Q: What does r²SCAN-D4/SMD//B3LYP-D4 give for H3O⁺-assisted hydrolysis of Si(OH)F2–OSiH3 (a cluster mimicking SiO2) at the Si–O bond in water (extra explicit waters: 4, etchant: 1 M, mechanism: associative) (remark: this method missed its lab check; in ωB97M-V/SMD it lies below a neighboring minimum, so is no barrier from that side; probably too high, as the hydronium must stay beside the bond)?
A: The Gibbs energy of the second transition state relative to the separated reactants (H transfer, 25 °C) is 39.1 kJ/mol and the Gibbs energy of the third transition state relative to the separated reactants (H transfer, 25 °C) is 46.3 kJ/mol.

Q: What does LC-ωPBE-D3(BJ)/SMD//B3LYP-D4 give for hydrolysis of the Si–O bond in the SiO2 cluster model Si(OH)2F-OSiH3 by H2O in aqueous solution (4 additional explicit water molecules, pure water, associative mechanism) (remark: this method missed its lab check; in ωB97M-V/SMD it lies below a neighboring minimum, so is no barrier from that side)?
A: The Gibbs energy of the second transition state relative to the separated reactants (H transfer, 25 °C) is 40.0 kJ/mol.

Task: estimate the LC-ωPBE-D3(BJ)/SMD//B3LYP-D4 result for H2O2 + F⁻ (aq) oxidation of the Si–C bond of the SiC or SiCO cluster model SiF3–CH2SiH3 (3 additional explicit water molecules, 1 M preassociated etchant, stepwise oxidation) (remark: this method missed its lab check; in ωB97M-V/SMD it lies below a neighboring minimum, so is no barrier from that side).
Answer: Gibbs energy of the second transition state relative to the separated reactants (Si-O forms and 2 H transfers, 25 °C) 49.3 kJ/mol

Task: estimate the PBE0-D3(BJ)/SMD//B3LYP-D4 result for aqueous Ge-Si scission with NH2O⁻ as the etching species (Ge(SiH3)2(OH)-SiH3 cluster for SiGe) (extra explicit waters: 3, etchant: 1 M, mechanism: associative) (remark: this method missed its lab check; no saddle was found, so a constrained structure stands in for it).
Answer: Gibbs energy of the second transition state relative to the separated reactants (Ge-Si breaks, 25 °C) 93.5 kJ/mol

Q: What does r²SCAN-D4/SMD//B3LYP-D4 give for hydrolysis of the Ga–As bond in the GaAs cluster model GaCl2(H2O)-AsH2 by H2O in aqueous solution (hydrolyzed in pure water, 3 more waters included explicitly) (remark: this method missed its lab check; in ωB97M-V/SMD it lies below a neighboring minimum, so is no barrier from that side; includes the metal's uptake of water; the metal may hold too few waters)?
A: The Gibbs energy of the second transition state relative to the separated reactants (Ga-As breaks, 25 °C) is 23.4 kJ/mol.

Q: What does DLPNO-CCSD(T)/CBS//B3LYP-D4 plus ωB97M-V/SMD solvation give for aqueous Si-Ge scission with NH2O⁻ as the etching species (SiH3-GeH3 cluster for SiGe) (extra explicit waters: 3, etchant: 1 M, mechanism: associative) (remark: this method missed its lab check; no saddle was found, so a constrained structure stands in for it)?
A: The Gibbs energy of the second transition state relative to the separated reactants (Si-Ge breaks, 25 °C) is 12.3 kJ/mol.

Q: What does PBE0-D3(BJ)/SMD//B3LYP-D4 give for the reaction in water in which HF, acting with HCl, cleaves the Si–O bond of a Si(OSiH3)(OH)F-OSiH3 cluster used to model SiO2 (3 extra explicit H2O, [preassociated etchant] = 1 M, associative mechanism) (remark: this method missed its lab check; in ωB97M-V/SMD it lies below a neighboring minimum, so is no barrier from that side)?
A: The Gibbs energy of the second transition state relative to the separated reactants (H transfer, 25 °C) is 41.6 kJ/mol.

Q: What does r²SCAN-D4/SMD//B3LYP-D4 give for the aqueous cleavage of the Si-O bond of Si(CH2NH2)(OH)2-OSiH3 (a cluster model of a low-k film or a silane's monolayer) by HF with H3O⁺ (3 further explicit waters, etchant at 1 mol/L, its parts already together, associative path) (remark: this method missed its lab check; in ωB97M-V/SMD it lies below a neighboring minimum, so is no barrier from that side)?
A: The Gibbs energy of the second transition state relative to the separated reactants (H transfer, 25 °C) is -45.1 kJ/mol.

Q: What does ωB97M-V/SMD//B3LYP-D4 give for the Si–O bond-breaking reaction in aqueous H2F3⁻ etching of SiGe oxide, modeled by the Si(OH)3-OGe(OH)3 cluster (extra explicit waters: 3, etchant: 1 M, mechanism: associative) (remark: this method missed its lab check; in ωB97M-V/SMD it lies below a neighboring minimum, so is no barrier from that side)?
A: The Gibbs energy of the second transition state relative to the separated reactants (H transfer, 25 °C) is 14.0 kJ/mol and the Gibbs energy of the third transition state relative to the separated reactants (Si-O breaks and H transfer, 25 °C) is 12.5 kJ/mol.

Task: estimate the ωB97M-V/C-PCM//B3LYP-D4 result for the aqueous cleavage of the Si-Ge bond of SiH2(GeH3)-GeH3 (a cluster model of SiGe) by F⁻ (6 further explicit waters, etchant at 1 mol/L, associative path) (remark: this method missed its lab check; no saddle was found, so a constrained structure stands in for it).
Answer: Gibbs energy of the second transition state relative to the separated reactants (Si-Ge breaks, 25 °C) 64.4 kJ/mol and Gibbs energy of the third transition state relative to the separated reactants (Si-O forms, 25 °C) 67.0 kJ/mol

Q: What does r²SCAN-D4/SMD//B3LYP-D4 give for Si–O bond cleavage in the low-k organosilicate cluster model Si(CH3)2(OH)–OSi(OH)3 by HF with H3PO4 in aqueous solution (3 extra explicit H2O, [preassociated etchant] = 1 M, associative mechanism) (remark: this method missed its lab check; in ωB97M-V/SMD it lies below a neighboring minimum, so is no barrier from that side)?
A: The Gibbs energy of the second transition state relative to the separated reactants (H transfer, 25 °C) is 57.7 kJ/mol and the Gibbs energy of the third transition state relative to the separated reactants (Si-O breaks and H transfer, 25 °C) is 59.5 kJ/mol.

Task: estimate the ωB97M-V/C-PCM//B3LYP-D4 result for Si–O bond cleavage in Si(OH)3-OSi(OH)3 (a cluster model of SiO2) by H3PO4 in aqueous solution (no explicit water beyond the model, etchant concentration 1 mol·L⁻¹, associative mechanism) (remark: this method missed its lab check; the vibrations don't confirm a saddle).
Answer: Gibbs energy of the second transition state relative to the separated reactants (Si-O breaks, 25 °C) 66.5 kJ/mol

Task: estimate the LC-ωPBE-D3(BJ)/SMD//B3LYP-D4 result for the aqueous cleavage of the Sn-O bond of Sn(OH)3-OZn(OH)(H2O)2 (a cluster model of an oxide of In, Ga, Zn or Sn, such as IGZO or ITO) by H3PO4 (3 further explicit waters, etchant at 1 mol/L, a path on which the metal first binds the new group) (remark: this method missed its lab check; in ωB97M-V/SMD it lies below a neighboring minimum, so is no barrier from that side; includes the metal's uptake of water; the metal may hold too few waters; forms with a further bridge, which can be much lower, were left out).
Answer: Gibbs energy of the second transition state relative to the separated reactants (H transfer, 25 °C) -135.1 kJ/mol

Task: estimate the LC-ωPBE-D3(BJ)/SMD//B3LYP-D4 result for aqueous H3PO4 cleavage of the Si-O bond of SiF2-O in a SiF2O(SiH2O)3 ring cluster for SiO2 (extra explicit waters: 3, etchant: 1 M, mechanism: associative) (remark: this method missed its lab check; a structure keeps a stray imaginary mode).
Answer: Gibbs energy of the second transition state relative to the separated reactants (H transfer, 25 °C) 50.3 kJ/mol

Task: estimate the LC-ωPBE-D3(BJ)/SMD//B3LYP-D4 result for the reaction of H2F3⁻ with the cyclic Si(OH)2O(SiH2O) cluster in water (strained SiO2 model, breaking the Si–O bond of Si(OH)2-O) (extra explicit waters: 3, etchant: 1 M, mechanism: associative) (remark: this method missed its lab check; in ωB97M-V/SMD it lies below a neighboring minimum, so is no barrier from that side).
Answer: Gibbs energy of the second transition state relative to the separated reactants (Si-O breaks and H transfer, 25 °C) -22.1 kJ/mol

Task: estimate the r²SCAN-D4/SMD//B3LYP-D4 result for the aqueous cleavage of the Ge-Si bond of Ge(OH)2-Si on an edge of a ten-atom cage cut from silicon and capped with H, as on a (100) face, with Si elsewhere (a cluster model of SiGe) by HF (3 further explicit waters, etchant at 1 mol/L, associative path) (remark: this method missed its lab check; no saddle was found, so a constrained structure stands in for it).
Answer: Gibbs energy of the second transition state relative to the separated reactants (Ge-Si breaks, 25 °C) 120.8 kJ/mol

Task: estimate the PBE0-D3(BJ)/SMD//B3LYP-D4 result for the aqueous cleavage of the Ge-O bond of Ge(OH)3-OGe(OH)3 (a cluster model of GeO2) by acid hydrolysis with H3O⁺ (2 further explicit waters, etchant at 1 mol/L, associative path) (remark: this method missed its lab check; in ωB97M-V/SMD it lies below a neighboring minimum, so is no barrier from that side; probably too high, as the hydronium must stay beside the bond).
Answer: Gibbs energy of the second transition state relative to the separated reactants (H transfer, 25 °C) 42.4 kJ/mol and Gibbs energy of the third transition state relative to the separated reactants (Ge-O breaks and H transfer, 25 °C) 39.4 kJ/mol

Task: estimate the r²SCAN-D4/SMD//B3LYP-D4 result for the GeH(GeH3)2-SiH3 + HO2⁻ reaction in aqueous solution (Ge–Si bond oxidation, SiGe cluster model) (microsolvated by 3 additional H2O, c(etchant) = 1 mol/L, oxidation in multiple steps) (remark: this method missed its lab check).
Answer: Gibbs energy of the second transition state relative to the separated reactants (Ge-Si breaks, 25 °C) 25.3 kJ/mol

Task: estimate the DLPNO-CCSD(T)/CBS//B3LYP-D4 plus ωB97M-V/SMD solvation result for aqueous-phase Si–N bond breaking by HF in silicon nitride modeled by the SiF3-NHSiH3 cluster (extra explicit waters: 2, etchant: 1 M, mechanism: associative) (remark: this method missed its lab check; in ωB97M-V/SMD it lies below a neighboring minimum, so is no barrier from that side).
Answer: Gibbs energy of the second transition state relative to the separated reactants (H transfer, 25 °C) 19.0 kJ/mol

Task: estimate the r²SCAN-D4/SMD//B3LYP-D4 result for peroxyacetic acid oxidation of the Si-Si bond in Si(OH)3-Si(GeH3)3, a cluster model of SiGe, in water (microsolvated by 3 additional H2O, c(etchant) = 1 mol/L, oxidation in multiple steps) (remark: this method missed its lab check; in ωB97M-V/SMD it lies below a neighboring minimum, so is no barrier from that side).
Answer: Gibbs energy of the second transition state relative to the separated reactants (H transfer, 25 °C) 37.8 kJ/mol

Q: What does PBE0-D3(BJ)/SMD//B3LYP-D4 give for the H3PO4-aided attack of water that breaks the Ge–Ge bond of the Ge cluster model GeH(GeH3)(OH)-GeH3 in the aqueous phase (explicit solvation by 3 extra waters, 1 molar etchant, direct channel, not via an adduct) (remark: this method missed its lab check; in ωB97M-V/SMD it lies below a neighboring minimum, so is no barrier from that side)?
A: The Gibbs energy of the second transition state relative to the separated reactants (H transfer, 25 °C) is 132.8 kJ/mol.

Task: estimate the ωB97M-V/SMD//B3LYP-D4 result for Si–O bond cleavage in the low-k organosilicate cluster model Si(OSiH3)(CH3)2–OSiH3 by HF with HCl in aqueous solution (3 extra explicit H2O, [preassociated etchant] = 1 M, associative mechanism) (remark: this method missed its lab check; in ωB97M-V/SMD it lies below a neighboring minimum, so is no barrier from that side).
Answer: Gibbs energy of the second transition state relative to the separated reactants (Si-O breaks, 25 °C) 64.3 kJ/mol

Q: What does LC-ωPBE-D3(BJ)/SMD//B3LYP-D4 give for OH⁻-mediated Si–N bond breaking in the SiF3-NHSiF3 cluster model of silicon nitride in water (extra explicit waters: 3, etchant: 1 M, mechanism: associative) (remark: this method missed its lab check; in ωB97M-V/SMD it lies below a neighboring minimum, so is no barrier from that side)?
A: The Gibbs energy of the second transition state relative to the separated reactants (Si-O forms, 25 °C) is -60.9 kJ/mol.

Task: estimate the DLPNO-CCSD(T)/CBS//B3LYP-D4 plus ωB97M-V/SMD solvation result for the aqueous oxidation of the Si-Sn bond of SiH3-SnH3 (a cluster model of SiGeSn) by HO2⁻ (3 further explicit waters, etchant at 1 mol/L, multistep oxidation) (remark: this method missed its lab check; no saddle was found, so a constrained structure stands in for it; in ωB97M-V/SMD it lies below a neighboring minimum, so is no barrier from that side).
Answer: Gibbs energy of the second transition state relative to the separated reactants (Si-Sn breaks, 25 °C) 19.3 kJ/mol

Task: estimate the ωB97M-V/SMD//B3LYP-D4 result for peracetic acid oxidation of the Si–C bond of the low-k organosilicate model cluster Si(OSiH3)2(OH)–CH3 in water (microsolvated by 3 additional H2O, c(etchant) = 1 mol/L, oxidation in multiple steps) (remark: this method missed its lab check; probably too high, as this functional overestimates saddles with a long O-O bond).
Answer: Gibbs energy of the second transition state relative to the separated reactants (C-O forms, Si-C breaks, O-O breaks and 3 H transfers, 25 °C) 160.1 kJ/mol

Task: estimate the ωB97M-V/SMD//B3LYP-D4 result for the aqueous reaction of HCl with Ti(OH)3-NHTi(OH)3 (a model cluster for the oxidised surface of titanium nitride) that breaks the Ti–N bond (pathway with the new ligand coordinating to the metal first, 3 additional explicit waters, preformed etchant complex at 1 mol/L) (remark: this method missed its lab check; no saddle was found, so a constrained structure stands in for it; includes the metal's uptake of water; the metal may hold too few waters; forms with a further bridge, which can be much lower, were left out).
Answer: Gibbs energy of the second transition state relative to the separated reactants (Ti-N breaks, 25 °C) -42.3 kJ/mol

Q: What does LC-ωPBE-D3(BJ)/SMD//B3LYP-D4 give for the aqueous cleavage of the Zr-O bond of Zr(OH)3-OSi(OH)3 (a cluster model of a silicate of Zr) by HF with H3O⁺ (3 further explicit waters, etchant at 1 mol/L, its parts already together, a path on which the metal first binds the new group) (remark: this method missed its lab check; includes the metal's uptake of water; the metal may hold too few waters; forms with a further bridge, which can be much lower, were left out)?
A: The Gibbs energy of the second transition state relative to the separated reactants (3 H transfers, 25 °C) is -82.2 kJ/mol and the Gibbs energy of the third transition state relative to the separated reactants (Zr-O breaks, 25 °C) is -56.4 kJ/mol.

Task: estimate the ωB97M-V/SMD//B3LYP-D4 result for aqueous Si-N scission with H2F3⁻ as the etching species (Si(CH3)(OH)2-NHSiH3 cluster for SiCN) (extra explicit waters: 3, etchant: 1 M, mechanism: associative) (remark: this method missed its lab check; in ωB97M-V/SMD it lies below a neighboring minimum, so is no barrier from that side).
Answer: Gibbs energy of the second transition state relative to the separated reactants (Si-N breaks, 25 °C) -2.2 kJ/mol

Task: estimate the ωB97M-V/SMD//B3LYP-D4 result for the aqueous cleavage of the Si-O bond of Si(OH)2-O in the ring Si(OH)2O(SiH2O)4 (a cluster model of SiO2) by HF with HCl (3 extra explicit H2O, [preassociated etchant] = 1 M, associative mechanism) (remark: this method missed its lab check; in ωB97M-V/SMD it lies below a neighboring minimum, so is no barrier from that side).
Answer: Gibbs energy of the second transition state relative to the separated reactants (H transfer, 25 °C) 36.5 kJ/mol

Q: What does LC-ωPBE-D3(BJ)/SMD//B3LYP-D4 give for the aqueous cleavage of the Si-N bond of Si(SiH3)3-NHSiH3 (a cluster model of silicon-rich nitride) by acid hydrolysis with H3O⁺ (extra explicit waters: 3, etchant: 1 M, mechanism: associative) (remark: this method missed its lab check; in ωB97M-V/SMD it lies below a neighboring minimum, so is no barrier from that side)?
A: The Gibbs energy of the second transition state relative to the separated reactants (Si-N breaks and H transfer, 25 °C) is 29.6 kJ/mol.

Task: estimate the ωB97M-V/C-PCM//B3LYP-D4 result for Si-Cl bond scission by H3PO4 in the halogen-etched Si model cluster Si(SiH3)3-Cl in water (extra explicit waters: 3, etchant: 1 M, mechanism: associative) (remark: this method missed its lab check; no saddle was found, so a constrained structure stands in for it).
Answer: Gibbs energy of the second transition state relative to the separated reactants (Si-Cl breaks, 25 °C) 52.2 kJ/mol

Q: What does PBE0-D3(BJ)/SMD//B3LYP-D4 give for the breaking of the Si-C bond by H2O attack on Si(CH3)(OH)2-CH3 (a molecular model of low-k organosilicate) in aqueous media (3 additional explicit waters, pure water, dissociative mechanism) (remark: this method missed its lab check; no saddle was found, so a constrained structure stands in for it)?
A: The Gibbs energy of the second transition state relative to the separated reactants (Si-O forms, 25 °C) is 113.9 kJ/mol.